First-principles data

tetragonal LaBiOSe$_{2}$ (P4/nmm, tetragonal), (101) surface, 7.9 Å thick film
functional: revPBE
remark: doubtful: it includes the strain energy of another functional's geometry
γ$_{surf}$: 0.40 J/m^2

WMo2 (Fmmm), (010) surface, 11.2 Å film
functional: EAM (force field)
γ$_{surf}$: 2.31 J/m^2

LiAlH4 (P-43m), (110) surface, 11.3 Å film
functional: DFT-LDA
remark: doubtful: it includes the strain energy of another functional's geometry
γ$_{surf}$: 0.22 J/m^2

rock salt HfC, (001) surface, 11.6 Å thick film
functional: GGA-PBE
γ$_{surf}$: 1.73 J/m^2
observed: HfC (phase not stated): mean surface energy = 1.825 J/m² (1773 K, multiphase equilibrium)

tetragonal GaAl$_{2}$As$_{3}$ (I$\bar{4}$m2, tetragonal), (100) surface, 6.0 Å thick film
functional: r²SCAN
remark: doubtful: it includes the strain energy of another functional's geometry
γ$_{surf}$: 0.87 J/m^2

beta-Ag2Te (P21/c), (001) surface, 11.4 Å film
functional: PET-MAD-S 1.6 (machine-learned potential)
γ$_{surf}$: 0.40 J/m^2

arsenopyrite FeAsS, (010) surface, 8.4 Å thick film
functional: GGA-PBE
remark: doubtful: it includes the strain energy of another functional's geometry
γ$_{surf}$: 1.17 J/m^2

trigonal TaVC (P3m1, trigonal), (11$\bar{2}$0) surface, 7.5 Å thick film
functional: MACE-MPA-0 (machine-learned potential)
γ$_{surf}$: 3.02 J/m^2